First-principles data

r2SCAN+U run on CsCoMo2O8 (space group C2/m, monoclinic) finished: electron effective mass along b = 0.96 m_0, electron effective mass along [100] = 6.1 m_0
r²SCAN run on SrGeOS (space group Pbcm, orthorhombic) finished: electron m* (∥ c) = 0.38 m_0, electron effective mass along b = 1.1 m_0, electron effective mass along [100] = 1.3 m_0
r²SCAN run on YCuOS (space group P4/nmm, tetragonal) finished: in-plane electron effective mass m*ab = 0.33 m_0, electron m* (∥ c) = 0.63 m_0
r2SCAN+U run on Ba3FeO4 (space group R-3c) finished: in-plane electron effective mass m*ab = 1.3 m_0, electron m* (∥ c) = 0.81 m_0
r²SCAN run on Sr6La3Cu3Ti3O20 (space group Cm, monoclinic) finished: electron effective mass along b = 1.9 m_0, electron m* (∥ c) = 18 m_0, effective mass of electrons normal to the (100) plane = 46 m_0
r2SCAN+rVV10 run on ZnGe2Cl6 (space group C2/c, monoclinic) finished: conduction-band effective mass at 2° from the c axis = 0.34 m_0, effective mass of conduction electrons along a direction inclined 2° to the reciprocal lattice vector a* = 2.6 m_0, electron effective mass along b = 5.2 m_0
r²SCAN run on Sr4BiPt4O11 (space group P-1, triclinic) finished: conduction-band effective mass 11° off the ac-plane normal = 0.72 m_0, conduction-band effective mass at 2° from the a axis = 2.7 m_0, conduction-band effective mass at 11° from the c axis = 5.0 m_0
r2SCAN+U run on CoAlF6 (space group P-1) finished: effective mass of conduction electrons along a direction inclined 19° to the reciprocal lattice vector a* = 22 m_0
r2SCAN+rVV10 run on C10H28N32O8 (space group P-1, triclinic) finished: electron effective mass along [100] = 5.5 m_0, conduction-band effective mass at 18° from the c axis = 46 m_0
r2SCAN+rVV10 run on Cs3DyEr2Te6 (space group C2/m, monoclinic) finished: electron effective mass along b = 0.39 m_0, electron effective mass along [100] = 0.40 m_0, effective electron mass along c* = 0.58 m_0
r2SCAN+rVV10 run on NH4I phase III finished: in-plane electron effective mass m*ab = 0.30 m_0, electron m* (∥ c) = 0.33 m_0
r2SCAN+rVV10 run on K2PdP2 (space group Cmcm, orthorhombic) finished: electron effective mass along [100] = 0.66 m_0, electron m* (∥ c) = 3.2 m_0, electron effective mass along b = 6.2 m_0
r2SCAN+rVV10 run on K3AtBr2 (space group P-3m1, trigonal) finished: in-plane electron effective mass m*ab = 0.35 m_0, electron m* (∥ c) = 0.34 m_0
r²SCAN run on Na6CuF8 (space group I4/mmm, tetragonal) finished: in-plane electron effective mass m*ab = 12 m_0
r2SCAN+rVV10 run on C22H24CuN14O6 (space group P-1) finished: conduction-band effective mass along the [101] axis = 27 m_0
r2SCAN+rVV10 run on ZnBeTe2 (space group I-42d, tetragonal) finished: in-plane electron effective mass m*ab = 0.27 m_0, electron m* (∥ c) = 1.6 m_0
r²SCAN run on Ba2LaRuO6 (space group R-3, rhombohedral) finished: in-plane electron effective mass m*ab = 1.1 m_0, electron m* (∥ c) = 1.1 m_0
r2SCAN+U+rVV10 run on Na2Fe2Cl7 (space group P2_1, monoclinic) finished: electron effective mass along b = 35 m_0
r2SCAN+U run on Co2Te3O7(SeO3) (space group Pnma, orthorhombic) finished: electron effective mass along b = 0.85 m_0, electron effective mass along [100] = 1.3 m_0, electron m* (∥ c) = 44 m_0
r2SCAN+rVV10 run on Fr2PdCl5 (space group P4/mmm, tetragonal) finished: in-plane electron effective mass m*ab = 25 m_0, electron m* (∥ c) = 0.053 m_0
r²SCAN run on Ca3Al2(SeO3)6 (space group R-3c, rhombohedral) finished: in-plane electron effective mass m*ab = 1.4 m_0, electron m* (∥ c) = 3.0 m_0
r2SCAN+U run on Fe2(OH)3Cl (space group C2/m, monoclinic) finished: electron mass 14° off the [10−1] direction = 0.43 m_0, electron effective mass along b = 0.46 m_0, electron mass 17° off the [101] direction = 0.51 m_0
r2SCAN+rVV10 run on C11H11ClN2O4 (space group P21) finished: electron effective mass along b = 0.95 m_0
r²SCAN run on La2Co2O3Se2 (space group I4/mmm, tetragonal) finished: in-plane electron effective mass m*ab = 5.7 m_0